Computed values

With r2SCAN+rVV10, we obtain for monoclinic CdC4N2H4Cl2 (#12) a bulk over shear modulus of 2.33, a longitudinal sound speed of 3.78 km/s, a transverse sound speed of 1.98 km/s, a mean sound speed of 2.21 km/s, a Debye temperature of 283 K and a minimum lattice thermal conductivity of 0.79 W/(m K).
Calculations on C11H8BrNO3 (P-1) with r2SCAN+rVV10 yield a bulk over shear modulus of 2.53, a longitudinal sound speed of 3.47 km/s, a transverse sound speed of 1.76 km/s, a mean sound speed of 1.98 km/s, a Debye temperature of 268 K and a minimum lattice thermal conductivity of 0.81 W/(m K).
With r2SCAN+rVV10, we obtain for Cd5TeSe4 (P3m1) a bulk over shear modulus of 3.72, a longitudinal sound speed of 3.50 km/s, a transverse sound speed of 1.56 km/s, a mean sound speed of 1.76 km/s, a Debye temperature of 169 K and a minimum lattice thermal conductivity of 0.39 W/(m K).
Calculations on tetragonal Sr2Rh3PtGe4 (#115) with DFT (r2SCAN) (remark: metallic, and in good metals electrons carry most of the heat) yield a bulk over shear modulus of 4.24, a longitudinal sound speed of 4.18 km/s, a transverse sound speed of 1.77 km/s, a mean sound speed of 2.00 km/s, a Debye temperature of 224 K and a minimum lattice thermal conductivity of 0.61 W/(m K).
With DFT (r2SCAN), we obtain for orthorhombic Sc2CoAuGa4 (#38) (remark: metallic, and in good metals electrons carry most of the heat) a bulk over shear modulus of 2.04, a longitudinal sound speed of 4.94 km/s, a transverse sound speed of 2.69 km/s, a mean sound speed of 3.00 km/s, a Debye temperature of 351 K and a minimum lattice thermal conductivity of 0.89 W/(m K).
Calculations on rhombohedral Bi4Te3 (#166) with r2SCAN+rVV10 (remark: metallic, and in good metals electrons carry most of the heat) yield a bulk over shear modulus of 1.75, a longitudinal sound speed of 2.64 km/s, a transverse sound speed of 1.51 km/s, a mean sound speed of 1.67 km/s, a Debye temperature of 152 K and a minimum lattice thermal conductivity of 0.29 W/(m K).
With r2SCAN+rVV10, we obtain for orthorhombic MgZnSe2 (#31) a bulk over shear modulus of 2.71, a longitudinal sound speed of 4.52 km/s, a transverse sound speed of 2.25 km/s, a mean sound speed of 2.52 km/s, a Debye temperature of 260 K and a minimum lattice thermal conductivity of 0.60 W/(m K).
With DFT (r2SCAN), we obtain for hexagonal Hf3Ru3SiP2 (#189) (remark: metallic, and in good metals electrons carry most of the heat) a bulk over shear modulus of 2.00, a longitudinal sound speed of 5.80 km/s, a transverse sound speed of 3.17 km/s, a mean sound speed of 3.54 km/s, a Debye temperature of 427 K and a minimum lattice thermal conductivity of 1.1 W/(m K).
With DFT (r2SCAN), we obtain for monoclinic Ge2P2S6 (#14) a bulk over shear modulus of 1.50, a longitudinal sound speed of 3.64 km/s, a transverse sound speed of 2.16 km/s, a mean sound speed of 2.39 km/s, a Debye temperature of 250 K and a minimum lattice thermal conductivity of 0.55 W/(m K).
Calculations on tetragonal Ta4Ru5Al (#123) with DFT (r2SCAN) (remark: metallic, and in good metals electrons carry most of the heat) yield a bulk over shear modulus of 2.75, a longitudinal sound speed of 5.30 km/s, a transverse sound speed of 2.62 km/s, a mean sound speed of 2.94 km/s, a Debye temperature of 353 K and a minimum lattice thermal conductivity of 0.95 W/(m K).
With DFT (r2SCAN), we obtain for rhombohedral RaPbF6 (#148) a bulk over shear modulus of 1.75, a longitudinal sound speed of 3.08 km/s, a transverse sound speed of 1.76 km/s, a mean sound speed of 1.95 km/s, a Debye temperature of 231 K and a minimum lattice thermal conductivity of 0.58 W/(m K).
With DFT (r2SCAN), we obtain for La6MoO12 (R-3) a bulk over shear modulus of 2.43, a longitudinal sound speed of 5.74 km/s, a transverse sound speed of 2.96 km/s, a mean sound speed of 3.31 km/s, a Debye temperature of 391 K and a minimum lattice thermal conductivity of 1.0 W/(m K).
Calculations on rhombohedral Ba2Mg12Al5 (#166) with DFT (r2SCAN) (remark: metallic, and in good metals electrons carry most of the heat) yield a bulk over shear modulus of 1.29, a longitudinal sound speed of 5.62 km/s, a transverse sound speed of 3.47 km/s, a mean sound speed of 3.83 km/s, a Debye temperature of 395 K and a minimum lattice thermal conductivity of 0.84 W/(m K).
With DFT (r2SCAN), we obtain for rhombohedral Ce2Co15Al2 (#166) (remark: metallic, and in good metals electrons carry most of the heat) a bulk over shear modulus of 2.97, a longitudinal sound speed of 5.21 km/s, a transverse sound speed of 2.51 km/s, a mean sound speed of 2.82 km/s, a Debye temperature of 357 K and a minimum lattice thermal conductivity of 1.0 W/(m K).
With DFT (r2SCAN), we obtain for Sc2VPt9 (P4/mmm) (remark: metallic, and in good metals electrons carry most of the heat) a bulk over shear modulus of 2.23, a longitudinal sound speed of 4.65 km/s, a transverse sound speed of 2.46 km/s, a mean sound speed of 2.75 km/s, a Debye temperature of 329 K and a minimum lattice thermal conductivity of 0.86 W/(m K).
With DFT (r2SCAN), we obtain for RbCO2N4 (C2/c) a bulk over shear modulus of 2.69, a longitudinal sound speed of 3.43 km/s, a transverse sound speed of 1.71 km/s, a mean sound speed of 1.92 km/s, a Debye temperature of 235 K and a minimum lattice thermal conductivity of 0.65 W/(m K).
Calculations on monoclinic Ca2AuP2 (#12) with DFT (r2SCAN) (remark: metallic, and in good metals electrons carry most of the heat) yield a bulk over shear modulus of 2.31, a longitudinal sound speed of 4.53 km/s, a transverse sound speed of 2.37 km/s, a mean sound speed of 2.66 km/s, a Debye temperature of 283 K and a minimum lattice thermal conductivity of 0.66 W/(m K).
With r2SCAN+rVV10, we obtain for triclinic C9H7BrCuN3O2 (#2) a bulk over shear modulus of 2.44, a longitudinal sound speed of 3.85 km/s, a transverse sound speed of 1.98 km/s, a mean sound speed of 2.22 km/s, a Debye temperature of 305 K and a minimum lattice thermal conductivity of 0.93 W/(m K).
Calculations on Sr2RuCu3Ge4 (P-4m2) with DFT (r2SCAN) (remark: metallic, and in good metals electrons carry most of the heat) yield a bulk over shear modulus of 2.00, a longitudinal sound speed of 4.58 km/s, a transverse sound speed of 2.51 km/s, a mean sound speed of 2.80 km/s, a Debye temperature of 315 K and a minimum lattice thermal conductivity of 0.76 W/(m K).
With DFT (r2SCAN), we obtain for triclinic Rb2Li2SiO4 (#2) a bulk over shear modulus of 1.98, a longitudinal sound speed of 4.90 km/s, a transverse sound speed of 2.70 km/s, a mean sound speed of 3.00 km/s, a Debye temperature of 369 K and a minimum lattice thermal conductivity of 0.98 W/(m K).
Calculations on rhombohedral Ni3VSeS3 (#160) with DFT (r2SCAN) yield a bulk over shear modulus of 2.02, a longitudinal sound speed of 4.32 km/s, a transverse sound speed of 2.36 km/s, a mean sound speed of 2.63 km/s, a Debye temperature of 296 K and a minimum lattice thermal conductivity of 0.72 W/(m K).
With r2SCAN+rVV10, we obtain for monoclinic Ba2Al2Bi3 (#12) (remark: metallic, and in good metals electrons carry most of the heat) a bulk over shear modulus of 2.18, a longitudinal sound speed of 2.77 km/s, a transverse sound speed of 1.48 km/s, a mean sound speed of 1.65 km/s, a Debye temperature of 150 K and a minimum lattice thermal conductivity of 0.30 W/(m K).
Calculations on tetragonal La2YAg3 (#123) with DFT (r2SCAN) (remark: metallic, and in good metals electrons carry most of the heat) yield a bulk over shear modulus of 3.00, a longitudinal sound speed of 3.45 km/s, a transverse sound speed of 1.66 km/s, a mean sound speed of 1.86 km/s, a Debye temperature of 186 K and a minimum lattice thermal conductivity of 0.42 W/(m K).
Calculations on orthorhombic Y3NS3 (#62) with DFT (r2SCAN) yield a bulk over shear modulus of 1.96, a longitudinal sound speed of 5.39 km/s, a transverse sound speed of 2.97 km/s, a mean sound speed of 3.31 km/s, a Debye temperature of 357 K and a minimum lattice thermal conductivity of 0.83 W/(m K).